DFT results

[DFT (PBEsol)] In3P2Sb (Imm2): d_max from P to its first coordination shell = 2.578 Å
[DFT (PBEsol)] Pt2InP (Pmn21), +1% uniaxial strain along [001]: d_max from P to its first coordination shell = 2.670 Å, ⟨ε_⊥⟩ = -0.409 %
[DFT (PBEsol)] WP2 (C2/m), +1.5% uniaxial strain along [010]: d_max from P to its first coordination shell = 2.760 Å, ⟨ε_⊥⟩ = -0.255 %
[DFT (PBEsol)] orthorhombic AlGaPt10P2 (Pmmm): d_max from P to its first coordination shell = 2.427 Å
[DFT (PBEsol)] orthorhombic niobyl phosphate, -1% uniaxial strain along [100]: d_max from P to its first coordination shell = 1.541 Å, ⟨ε_⊥⟩ = 0.345 %
[DFT (PBEsol)] Zn3PBi (Pmm2), +2.4% biaxial strain in the (001) plane: d_max from P to its first coordination shell = 2.504 Å, ε_⊥ (normal to the (001) plane) = -3.148 %
[DFT (PBE)] monoclinic BaPSe3 (P2_1/c), +1.6% uniaxial strain along [001]: d_max from P to its first coordination shell = 2.273 Å, ⟨ε_⊥⟩ = -0.580 %
[DFT (PBEsol)] orthorhombic ordered In0.4Al0.6P (Imm2), +1% biaxial strain in the (100) plane: d_max from P to its first coordination shell = 2.557 Å, ε_⊥ (normal to the (100) plane) = -0.654 %
[DFT (PBEsol)] monoclinic NiFeBP (Pm), at 6 GPa: d_max from P to its first coordination shell = 2.327 Å, relative change in volume ΔV/V_0 = -2.347 %
[DFT (PBE)] orthorhombic In5P2As2Sb (Imm2): d_max from P to its first coordination shell = 2.625 Å
[PBE+D3(BJ)] orthorhombic elemental phosphorus (Cmce), +0.5% biaxial strain in the (010) plane: d_max from P to its first coordination shell = 2.252 Å, ε_⊥ (normal to the (010) plane) = -0.039 %
[DFT (PBEsol)] orthorhombic Ir2RuSc3P3 (Amm2), +1% biaxial strain in the (010) plane: d_max from P to its first coordination shell = 2.724 Å, ε_⊥ (normal to the (010) plane) = -0.680 %
[DFT (PBE)] orthorhombic ordered AlP0.875As0.125 (Pmm2), +1% uniaxial strain along [010]: d_max from P to its first coordination shell = 2.404 Å, ⟨ε_⊥⟩ = -0.251 %
[DFT (PBE)] K2NaGaP2 (Ibam): d_max from P to its first coordination shell = 2.481 Å
[DFT (PBEsol)] orthorhombic ordered In0.75Ga0.25P (Pmmm), at 4.5 GPa: d_max from P to its first coordination shell = 2.643 Å, relative change in volume ΔV/V_0 = -6.716 %
[DFT (PBEsol)] orthorhombic ordered InP0.5As0.5 (Pmm2): d_max from P to its first coordination shell = 2.563 Å
[DFT (PBEsol)] monoclinic GeSi2P4 (P2_1/m), -2.4% biaxial strain in the (100) plane: d_max from P to its first coordination shell = 2.369 Å, ε_⊥ (normal to the (100) plane) = 3.338 %
[DFT (PBE)] monoclinic Nb3AsP2 (Cm), +0.75% biaxial strain in the (001) plane: d_max from P to its first coordination shell = 2.582 Å, ε_⊥ (normal to the (001) plane) = -0.606 %
[DFT (PBEsol)] orthorhombic MoLaP3 (Ama2), at 2 GPa: d_max from P to its first coordination shell = 2.466 Å, relative change in volume ΔV/V_0 = -6.463 %
[PBE+D3(BJ)] orthorhombic SiPBr (Ima2), +2% uniaxial strain along [001]: d_max from P to its first coordination shell = 2.155 Å, ⟨ε_⊥⟩ = -0.785 %
[DFT (PBE)] CsCrP2Se7 (C2), at 2 GPa: d_max from P to its first coordination shell = 2.315 Å, relative change in volume ΔV/V_0 = -13.02 %
[DFT (PBEsol)] MoFeP (Pnma), +0.5% uniaxial strain along [001]: d_max from P to its first coordination shell = 2.571 Å, ⟨ε_⊥⟩ = -0.137 %
[DFT (PBE)] orthorhombic Mo3VP4 (Pmm2), +2% uniaxial strain along [001]: d_max from P to its first coordination shell = 2.493 Å, ⟨ε_⊥⟩ = -0.475 %
[DFT (PBEsol)] Ge2NPO (Cc), +2.4% biaxial strain in the (001) plane: d_max from P to its first coordination shell = 2.317 Å, ε_⊥ (normal to the (001) plane) = -0.417 %
[rVV10] GaB3N2P2 (Pmm2), at 8 GPa: d_max from P to its first coordination shell = 2.040 Å, relative change in volume ΔV/V_0 = -14.36 %
[DFT (PBE)] AlB5P6 (Cm), -0.8% uniaxial strain along [100]: d_max from P to its first coordination shell = 2.256 Å, ⟨ε_⊥⟩ = 0.129 %
[rev-vdW-DF2] monoclinic Al2B4N5P (Cm), +0.8% biaxial strain in the (001) plane: d_max from P to its first coordination shell = 1.963 Å, ε_⊥ (normal to the (001) plane) = -2.060 %
[DFT-LDA] Nb4AsP3 (Cm), +3% biaxial strain in the (001) plane: d_max from P to its first coordination shell = 2.560 Å, ε_⊥ (normal to the (001) plane) = -2.453 %
[DFT (PBEsol)] monoclinic In3P2As (Cm), -2% biaxial strain in the (001) plane: d_max from P to its first coordination shell = 2.564 Å, ε_⊥ (normal to the (001) plane) = 1.471 %
[DFT (PBEsol)] triclinic B4N2AsP (P1), +2% uniaxial strain along [001]: d_max from P to its first coordination shell = 2.013 Å, ⟨ε_⊥⟩ = -0.759 %
[DFT (PBE)] orthorhombic ordered In0.2Ga0.8P (Imm2), +4.5% uniaxial strain along [100]: d_max from P to its first coordination shell = 2.563 Å, ⟨ε_⊥⟩ = -0.999 %
[DFT (PBEsol)] monoclinic Sn2Zn2P3As (C2), +1% biaxial strain in the (010) plane: d_max from P to its first coordination shell = 2.535 Å, ε_⊥ (normal to the (010) plane) = -1.038 %